Simulation summary

Calculations on the SiCl$_3$-elimination step cyclo[C(CH$_3$)(SiCl$_3$)CHCHCHCH]* → (MeCp)* + SiCl$_3$* on an Si-terminated ZrSi$_2$(021) slab (cell axes ordered c < a < b) with rev-vdW-DF2 (remark: further bonds break past the saddle) yield a C-Si bond length in the transition state (breaking bond) of 3.03 angstrom, an absolute value of the transition-state imaginary frequency, frozen slab of 39 cm^-1, a Bader charge on the adsorbate in the transition state (net) of -0.81 e and a ΔZPE‡ (forward) of -0.04 eV.
With rev-vdW-DF2, we obtain for SiF$_2$CH$_3$* → CH$_3$* + SiF$_2$* on the Mo/Si-terminated tetragonal MoSi$_2$(110) surface a C-Si bond length in the transition state (breaking bond) of 2.20 angstrom, an absolute value of the transition-state imaginary frequency, frozen slab of 203 cm^-1, a Bader charge on the adsorbate in the transition state (net) of -0.48 e and a ΔZPE‡ (forward) of -0.04 eV.